Simulation summary

* non-crystalline Ga-Zn oxide of metal composition Ga:Zn = 1:2, O atom (bonded to 3 Zn; 3.07 Å from the defect) at an O vacancy (charge 0; the missing O was bonded to 1 Ga and 3 Zn; nearest metals Zn at 1.7 Å, Zn at 1.8 Å, Zn at 1.9 Å, Ga at 3.0 Å and Zn at 3.2 Å): r²SCAN (remark: not checked against measurements; a learned potential made the glass; includes a lasting rearrangement of the glass; with the core hole its sign may differ) initial-state O 1s core-level shift (CLS) from the mean O binding energy in the defect-free film -0.82 eV, O 1s BE shift (initial state only, same atom, defective minus pristine) -0.08 eV
* amorphous In-Ga oxide (In:Ga = 1:2), O atom (neighbours Ga at 1.91 Å (which has 4 O), Ga at 1.93 Å (5 O), In at 2.05 Å (5 O); 1.44 Å from the defect) at an O vacancy (charge +2; the missing O was bonded to 1 In and 2 Ga; nearest metals Ga at 1.7 Å, Ga at 2.0 Å, In at 2.5 Å, Ga at 3.0 Å and Ga at 3.0 Å): r²SCAN ΔSCF (remark: not checked against measurements; a learned potential made the glass; without the cell's charged background, about 0.2 eV higher per unit of positive charge) O 1s core-level binding energy shift relative to the O average in the defect-free film 0.55 eV
* lutetium-doped Hf₀.₅Zr₀.₅O₂ in the polar Pca2_1 phase, Lu on 6.25% of cation sites with compensating V_O on 1.56% of O sites, (111) epitaxial film, biaxial strain of 0%, alloy modelled by one Hf₁₅Zr₁₅Lu₂O₆₃ SQS, spatially uniform switching via a tetragonal structure: r²SCAN+rVV10 (remark: not checked against measurements) energy offset of the reversed-polarization state from the starting state, without dopant migration 10.8 meV per formula unit, half the switched polarization along c 49.5 μC cm⁻², out-of-plane spontaneous polarization 28.8 μC cm⁻²
* monoclinic (P21/c) ZrO₂ with La on 6.25% of cation sites and H on 3.12% of anion sites, relaxed lattice parameters and positions (zero stress), one Zr₃₀La₂O₆₂H₂ SQS, no configurational averaging: r²SCAN+rVV10 (remark: not checked against measurements) ΔE vs. Pca2_1 -8.0 meV per formula unit
* H₃PO₄-induced splitting of Zn(OH)(H₂O)₂-SeH (ZnSe model cluster) at its Zn–Se bond under aqueous conditions, 3 additional explicit H₂O, etchant at 1 mol L⁻¹, path starting with binding of the new group at the metal center: ωB97M-V/SMD//B3LYP-D4 (remark: this method missed its lab check; the metal has fewer neighbors than in many solids, so may react far more easily than its film; the metal may hold too few waters; ωB97M-V's barriers on metals are below measured ones) activation free energy at 25 °C (largest rise from the reactants or any earlier minimum) 47.1 kJ mol⁻¹, lg(k/s⁻¹) per bond from Eyring theory at 25 °C and c(etchant) = 1 mol/L 4.5
* the reaction PF* → F* + P* on Pt(111): rev-vdW-DF2 (remark: this method missed its lab check) transition-state energy relative to the adsorbed reactant 1.34 eV
* clean AlSb(110) surface, reaction H2O(g) → OH* + H* (dissociative adsorption; OH goes to the Al atom and H to the Sb atom) at two bonded surface atoms (bare Al and bare Sb), 1.61 nm² surface cell: r²SCAN+rVV10 TS distance between the O and Al atoms that become bonded 1.79 Å, TS distance between the H and Sb atoms that become bonded 1.93 Å, d(O–H) at the TS (bond cleaved) 1.43 Å, lower limit of the transition-state imaginary frequency 887 cm-1
* gas-phase oxidative addition Ir(C₂H₄)(acac) + CH₄ → IrH(C₂H₄)(acac)(CH₃), acac: acetylacetonate: ωB97X-D3(BJ) Hirshfeld charge on Ir in the product 0.27 e
* SiO₂(101) (α-cristobalite, 4.9 single silanols/nm²), reaction O-H* + SnMe(NMe2)3 → O-SnMe(NMe2)2* + HNMe2 (first ligand exchange), 1.63 nm² supercell: HSE06-D3(BJ)//r²SCAN+rVV10 E_LUMO of the reacted slab vs. vacuum (any gas-phase product removed) -0.95 eV
* non-crystalline In–Ga–Zn oxide with [In]:[Ga]:[Zn] = 1:1:4, Zn atom (bonded to 4 O; 2.28 Å from the defect) at an O vacancy with one H 3.6 Å away (charge -1; as H on metal; the missing O was bonded to 2 In and 2 Zn; the metals nearest to the vacant site are In at 1.8 Å, In at 2.1 Å, Zn at 2.3 Å, Zn at 2.4 Å and In at 3.5 Å): HSE06 on r²SCAN geometries (remark: such values missed their lab check; a learned potential made the glass; it may ionize in a larger cell; metals trap two of the electrons, and in HSE06 such forms are almost never as stable as charge +1) ⁶⁷Zn quadrupole coupling C_Q (eQV_zz/h) 22.4 MHz
* InN (#186), wurtzite, uniaxial tension along [0001], all other stress components relaxed: r²SCAN small-strain Young's modulus 181 GPa
* Cl on O's site in amorphous In-Ga oxide (In:Ga = 1:1): DD-PBE0 (remark: a learned potential made the glass; not checked against measurements; a lower hop is often missed; one hop doesn't show how mobile it is) standard deviation over sites of the lowest single-hop barrier for Cl migration, charge +1 0.69 eV
* WSi2 (I4/mmm), He trapped at a vacancy of Si, He next to 9 Si and 5 W: PBEsol on rescaled r²SCAN geometries (remark: not checked against measurements) vacancy trapping energy of interstitial helium neglecting zero-point energy (positive when trapping is favorable) 3.53 eV, E_b(He–vacancy) for interstitial He (positive = bound, incl. r²SCAN ZPE) 3.58 eV
* interstitial O near the interface of HfO2/SiO2 on Si(110), 1.1 Å into the amorphous HfO2 from interface 3, the second interface of SiO2 with HfO2, bonded to 3 Hf + 1 O at charge 0, bonded to 2 Hf at charge -2: HISS (remark: one site in one model; shallow levels aren't counted; its depth differs with its charge) q for all E_F within the Si band gap -2 e
* S diffusion along the Σ17 (410)[001] symmetric tilt grain boundary in fcc Cu: RPBE (remark: the same calculation in r2SCAN missed its lab check; may depend on the cell's width) E_m^[14̄0] (S interstitial/interstitialcy) 1.03 eV
* gaseous BiF, name: bismuth monofluoride: binary-encounter-Bethe (BEB) theory on G0W0 levels//ωB97X-D3(BJ) (remark: not checked against measurements) electron-impact total ionization cross section (TICS) at 10 eV 0.371 Å², electron-impact total ionization cross section (TICS) at 12 eV 0.904 Å², electron-impact total ionization cross section (TICS) at 15 eV 1.70 Å², electron-impact total ionization cross section (TICS) at 20 eV 2.98 Å², electron-impact total ionization cross section (TICS) at 30 eV 4.61 Å², electron-impact total ionization cross section (TICS) at 50 eV 5.73 Å²
* adsorbed CH₃ on Al/Cu-terminated η2-CuAl(001), axes b < c < a, surface cell area 1.23 nm²: rev-vdW-DF2 (remark: the surface itself rearranges) work function Φ at 9.7 nm⁻² 4.67 eV, mean Bader charge per adsorbate at 9.7 per nm² -0.65 e
* monoclinic Ga₂O₃, Ca at the Ga position paired with Li at the Ga position, charge 0, spin 1/2, on the Ga site with 4 O at a mean 1.84 Å and the Ga site with 6 O at a mean 2.00 Å, about C1 symmetry, nucleus: Ga with 5 O at 1.87 to 2.04 Å, 3.95 Å from the atom with the most spin: r²SCAN on HSE06 geometries (remark: the isotropic part lacks core polarization; in a test radical the isotropic part was over 25% off the all-electron value) gallium-69 contact hyperfine constant -6.84 MHz, dipolar hyperfine coupling T(⁶⁹Ga) (A∥ = A_iso + 2T) 0.41 MHz
* fluorinated α-Al₂O₃(0001), θ(F) = 10.2 nm⁻², reaction Al(NH2)3* → Al vacancy + Al(NH2)3(g) at a top Al atom (originally bonded to 3 F and 3 O), for a reconstructed variant of the surface, lateral cell area 1.37 nm²: HSE06-D3(BJ)//r²SCAN+rVV10 (remark: not checked against measurements; the surface has many rebuilt forms, and lower ones may exist) E_des(etch product) 6.70 eV
* wurtzite AlN, Si at the Al position paired with Y at the Al position, charge -1, C1 symmetry, atom: the defect's Si, with 4 N and 1 Al as neighbours: r²SCAN on-site force constant along the stiffest axis (all other atoms fixed) 28.3 eV/Å², self-force constant along the middle principal axis with the rest of the lattice frozen 22.8 eV/Å², smallest eigenvalue of the on-site force-constant matrix with all other atoms held fixed 12.2 eV/Å²
* non-crystalline In–Ga–Zn oxide with [In]:[Ga]:[Zn] = 2:1:2, Ga atom (bonded to 4 O; to 5 O without the defect; 3.35 Å from the defect) at an O vacancy with one H 3.2 Å away (charge -1; as H on metal; the missing O was bonded to 1 In, 1 Ga and 2 Zn; the metals nearest to the vacant site are Ga at 1.5 Å, In at 1.9 Å, Zn at 2.2 Å, In at 3.0 Å and In at 3.6 Å): r²SCAN (remark: such values missed their lab check; a learned potential made the glass; metals trap two of the electrons, and in HSE06 such forms are almost never as stable as charge +1) ⁷¹Ga quadrupole coupling C_Q (eQV_zz/h) -20.4 MHz, asymmetry parameter η of the electric field gradient tensor 0.43
* ZB GaAs, antisite As on the Ga sublattice paired with Te at the As position, charge 0, spin 1/2, about C3v symmetry, nucleus: As with 4 Ga at 2.45 to 2.46 Å, 6.15 Å from the atom with the most spin, mean of 6 alike: PBEsol on HSE06 geometries (remark: the isotropic part lacks core polarization; in a test radical the isotropic part was over 25% off the all-electron value) ⁷⁵As isotropic hyperfine coupling constant a_iso 55.5 MHz, axial component T of the As-75 hyperfine tensor (A∥ = a_iso + 2T) 0.81 MHz
* perovskite BaTiO3 with 1 Zn for Ti and 2 Nb for Ti in 8 formula units, lowest arrangement found, stress-free, space group Cm, pseudocubic axes a ≤ b ≤ c: DFT-LDA (remark: not checked against measurements; the cell is polar, so this may be a frozen ferroelectric's response; includes local shifts around the defects) polarization estimated from nominal ionic charges 12.7 μC cm⁻²
* bare Mo(110), one impact of a neutral 75 eV Ar atom, incident along the normal, aimed at a point 0.1 Å from the middle of the widest gap between the top atoms, on a line that passes 1.56 Å from Mo at the top and 1.72 Å from Mo at the top, slab at 0 K, depths below the host's highest atom, negative above it: r²SCAN molecular dynamics (remark: one trajectory, not a mean) instantaneous separation r between the projectile and its nearest neighbour at 0.7 fs 4.22 Å, instantaneous separation r between the projectile and its nearest neighbour at 4.1 fs 3.62 Å, instantaneous separation r between the projectile and its nearest neighbour at 7.5 fs 3.05 Å, instantaneous separation r between the projectile and its nearest neighbour at 10.9 fs 2.51 Å, instantaneous separation r between the projectile and its nearest neighbour at 14.4 fs 2.05 Å, instantaneous separation r between the projectile and its nearest neighbour at 18.1 fs 1.72 Å